Calculated properties

a-SiO2/a-InGaZnO4 stack (model 2), In atom (bonded to 6 O at 2.07 to 2.38 Å; 3.4 Å from the defect's centre; 0.1 Å into the amorphous InGaZnO4 from the interface) at an O vacancy with added H and F (charge +2; 0.9 Å into the amorphous InGaZnO4 from the interface) in a stack by HSE06 ΔSCF (remark: atoms' shifts narrowly missed their lab check; one small model of the interface) → defect-induced shift in the In 3d binding energy of the same atom 0.61 eV
In-Ga-Zn oxide (amorphous, 2:1:3 metal atomic ratio), In atom (with a share of the trapped electrons; neighbours O at 2.10, 2.17 and 2.28 Å; nearest metal Ga at 2.66 Å; 1.72 Å from the defect) at an O vacancy with one H 3.6 Å away (charge -1; as H on metal; the missing O was bonded to 1 In, 2 Ga and 1 Zn; the metals nearest to the vacant site are Ga at 1.3 Å, In at 1.7 Å, Zn at 2.7 Å, Ga at 3.1 Å and Zn at 3.3 Å) by LAK ΔSCF on r2SCAN geometries (remark: not checked against measurements; a learned potential made the glass; metals trap two of the electrons, and in HSE06 such forms are almost never as stable as charge +1; without the cell's charged background, about 0.2 eV higher per unit of positive charge) → indium 3d core-level binding energy minus its mean value in the film without defects -0.12 eV
amorphous In-Ga-O with In:Ga = 2:1, In atom (neighbours O at 2.09, 2.12, 2.18 and 2.21 Å; H at 1.81 Å; nearest metal Ga at 3.20 Å; 1.81 Å from the defect) at an O vacancy holding two H (charge 0; as two H on metals; the missing O was bonded to 2 In and 2 Ga; nearest metals In at 1.9 Å, Ga at 2.1 Å, In at 2.1 Å, Ga at 2.9 Å and Ga at 3.4 Å) by LAK ΔSCF on r2SCAN geometries (remark: not checked against measurements; a learned potential made the glass; includes a lasting rearrangement of the glass) → indium 3d core-level binding energy minus its mean value in the film without defects 0.03 eV
In-Ga-Zn oxide (amorphous, 2:1:2 metal atomic ratio), In atom (with a share of the trapped electrons; neighbours O at 2.05, 2.21 and 2.22 Å; nearest metal Zn at 2.71 Å; 3.73 Å from the defect) at interstitial H (charge -1; as a hydroxyl; nearest metals In at 2.7 Å, Zn at 2.7 Å, Zn at 2.7 Å, Ga at 2.9 Å and Zn at 3.0 Å) by HSE06 ΔSCF on r2SCAN geometries (remark: not checked against measurements; a learned potential made the glass; metals trap two of the electrons, and in HSE06 such forms are almost never as stable as charge +1; includes a lasting rearrangement of the glass; without the cell's charged background, about 0.2 eV higher per unit of positive charge) → indium 3d core-level binding energy minus its mean value in the film without defects -0.39 eV
amorphous In-Zn-O with In:Zn = 1:3, In atom (neighbours O at 2.13, 2.15, 2.17, 2.19, 2.20 and 2.27 Å; nearest metal Zn at 3.03 Å), defect-free, quenched sample 6 by HSE06 ΔSCF on r2SCAN geometries (remark: not checked against measurements; a learned potential made the glass) → indium 3d core-level binding energy minus its mean value in the film without defects -0.28 eV
InP, pair made of selenium at the phosphorus position and cadmium at the indium position, charge 0, atom: In with 3 P at 2.54 Å and 1 Se at 2.68 Å, 2.7 Å from the defect by HSE06 ΔSCF on r2SCAN geometries (remark: such values missed their lab check, which had only other elements; one k-point can split like atoms by about 0.3 eV) → In 3d BE shift vs. pristine crystal 0.29 eV
In-Ga-Zn oxide (amorphous, 1:1:2 metal atomic ratio), In atom (with a share of the trapped electrons; neighbours O at 2.11, 2.12, 2.25 and 2.44 Å; nearest metal Ga at 2.67 Å; 4.56 Å from the defect) at interstitial H (charge -1; as a hydroxyl; nearest metals Zn at 2.5 Å, Zn at 2.6 Å, Zn at 2.6 Å, Zn at 2.6 Å and In at 2.7 Å) by HSE06 ΔSCF on r2SCAN geometries (remark: not checked against measurements; a learned potential made the glass; it may ionize in a larger cell; metals trap two of the electrons, and in HSE06 such forms are almost never as stable as charge +1; includes a lasting rearrangement of the glass; without the cell's charged background, about 0.2 eV higher per unit of positive charge) → indium 3d core-level binding energy minus its mean value in the film without defects -0.36 eV
amorphous In-Ga-Zn oxide (In:Ga:Zn = 3:2:1), In atom (neighbours O at 2.13, 2.14, 2.19 and 2.23 Å; H at 1.83 Å; nearest metal Ga at 2.96 Å; 1.83 Å from the defect) at an O vacancy holding one H (charge -1; as H on metal; the missing O was bonded to 2 In and 1 Ga; nearest metals Ga at 1.7 Å, In at 1.8 Å, In at 2.2 Å, Ga at 3.1 Å and Ga at 3.4 Å) by LAK ΔSCF on r2SCAN geometries (remark: not checked against measurements; a learned potential made the glass; it may ionize in a larger cell; metals trap two of the electrons, and in HSE06 such forms are almost never as stable as charge +1; without the cell's charged background, about 0.2 eV higher per unit of positive charge) → indium 3d core-level binding energy minus its mean value in the film without defects 0.08 eV